Simulation summary

amorphous oxide with a metal composition of In:Ga:Zn = 5:1:3, Zn atom (with a share of the trapped electrons; neighbours O at 1.89, 2.01 and 2.03 Å; nearest metal In at 2.64 Å; 3.81 Å from the defect) at interstitial H (charge -1; as a hydroxyl; nearest metals Ga at 2.4 Å, Ga at 2.5 Å, In at 2.6 Å, Zn at 3.0 Å and In at 3.1 Å) by LAK ΔSCF on r2SCAN geometries (remark: not checked against measurements; a learned potential made the glass; it may ionize in a larger cell; metals trap two of the electrons, and in HSE06 such forms are almost never as stable as charge +1; includes a lasting rearrangement of the glass; without the cell's charged background, about 0.2 eV higher per unit of positive charge) -> core-level Zn 2p binding-energy shift (relative to its element's mean in the defect-free film) -0.17 eV
hydrogenated amorphous silicon nitride (SiN:H) with 20% H (modelled as Si44N62H26), reaction Si-N + H2 → Si-H + H-N of one molecule with one Si-N bond, at one 1.71 Å bond picked as typical, with the attacked Si bonded to 4 N, and the leaving N to 3 Si at angles of 111° and 131° to the bond by PBE0-D3(BJ) on r2SCAN+rVV10 geometries (remark: barely checked against measurements; the glass is a bond-switching model; other bonds change too; probably about 0.2 eV too low, to judge by coupled cluster on molecules; the highest of 2 saddles; the attacked bond doesn't fully break) -> transition-state energy (relative to the free gas and the empty glass) 2.27 eV, activation barrier (from the molecule's lowest state beside the bond) 1.97 eV
Si–H bond cleavage in Si(OH)3-H by F⁻ in aqueous solution, with 3 extra explicit water molecules and 1 M etchant, via an associative route by DLPNO-CCSD(T)/CBS//B3LYP-D4 plus ωB97M-V/SMD solvation (remark: this method missed its lab check) -> Gibbs energy barrier at 25 °C (largest rise from the reactants or any minimum reached first) 80.9 kJ/mol, log10 of the Eyring rate per bond in s⁻¹ (25 °C, 1 mol/L of etchant) -1.4
amorphous InGaZnO4, Zn atom (bonded to 5 O; 2.49 Å from the defect) at interstitial H (charge -1; as a hydroxyl; nearest metals Zn at 2.4 Å, Ga at 2.4 Å, Zn at 2.5 Å, In at 2.7 Å and In at 2.8 Å) by HSE06 on r2SCAN geometries (remark: such values missed their lab check; a learned potential made the glass; metals trap two of the electrons, and in HSE06 such forms are almost never as stable as charge +1) -> quadrupole coupling C_Q of ⁶⁷Zn -9.5 MHz
amorphous oxide with a metal composition of In:Ga:Zn = 5:1:6, O atom (bonded to 2 In and 2 Zn; 3.62 Å from the defect) at interstitial H (charge +1; as a hydroxyl; nearest metals Zn at 2.6 Å, Ga at 2.7 Å, Zn at 2.8 Å, Zn at 2.8 Å and In at 2.9 Å) by r2SCAN (remark: not checked against measurements; a learned potential made the glass; without the cell's charged background, about 0.2 eV higher per unit of positive charge; with the core hole its sign may differ) -> initial-state O 1s binding-energy shift (relative to its element's mean in the defect-free film) 0.81 eV, initial-state O 1s binding-energy shift (relative to the same atom without the defect) 0.12 eV
polar Pca2₁ phase of Hf0.5Zr0.5O2 with 6.25 cat.% Dy and compensating vacancies on 1.56% of O sites, zero stress, single Hf15Zr15Dy2O63 SQS, homogeneous polarization switching via the tetragonal phase by HSE06 on r2SCAN+rVV10 geometries (remark: not checked against measurements) -> switching barrier 45.7 meV per formula unit
the C54 TiSi2(001) / one sheet of graphene / C54 TiSi2(001) junction, listed from the bottom up, matched at 1:4:1 surface cells, strained by up to 1.8%, each crystal's close-packed rows turned from the last one's by 29° then 29°, with a the shortest axis and c the longest, taking the sheet's zigzag rows by r2SCAN + Landauer transport (remark: this method missed its lab check on sharp joins of pure metals; an idealized interface) -> specific resistance 8.12 fΩ m², mean electron reflection probability 80.8 %, Landauer conductance per area 0.09946 ×10¹⁵ S/m²
Si(100)-(2×1), with one H on each dimer atom, inhibitor layer of ethanol (bound by EtOH → C2H5O* + H*, opening a bond of the surface), 1.18 nm² cell by ωB97M-V//r2SCAN+rVV10 (remark: r2SCAN+rVV10 missed its lab check on layers' densities and losses; this layer may not form) -> reaction energy per added molecule (from 0 to 0.8 per nm²) -1.07 eV, reaction energy per added molecule (from 0.8 to 1.7 per nm²) -1.26 eV, reaction energy per added molecule (from 1.7 to 2.5 per nm²) -0.65 eV, reaction energy per added molecule (from 2.5 to 3.4 per nm²) -0.71 eV
dissociative attachment process e + TiCl2Br → Cl⁻ + TiClBr in the gas phase by B2GP-PLYP-D3(BJ)//ωB97X-D3(BJ) (remark: not checked against measurements) -> thermochemical threshold energy at 0 K 0.94 eV
dissociative ionization of gaseous Ir(CO)4 to Ir(CO)3⁺ + CO + 2e⁻ by electron impact by r2SCAN-D4//ωB97X-D3(BJ) (remark: not checked against measurements) -> thermochemical threshold energy at 0 K 9.59 eV
[Ga(C2H6O7P2)(OH)(H2O)3] = [Ga(C2H5O7P2)(OH)(H2O)2]⁻ + H2O + H⁺ in water, ligand, in any protonation state: 1-hydroxyethane-1,1-diphosphonate by PBE0-D3(BJ)/SMD//B3LYP-D4 with no outer waters and a literature proton hydration energy (remark: the same calculation in ωB97M-V/SMD missed its lab check; the method's mean absolute error on like measurements is 4.1 log units) -> pKa at 25 °C 2.1
free pair of neutral argon and arsenic atoms, vs. Ecm, classical scattering on the repulsive part of V(r), lowest state found by scalar-relativistic ωB97M-V (remark: not checked against measurements) -> momentum-transfer cross section (at 100 eV) 3.87 Å², momentum-transfer cross section (at 300 eV) 2.23 Å², momentum-transfer cross section (at 1000 eV) 1.09 Å², momentum-transfer cross section (at 3000 eV) 0.527 Å²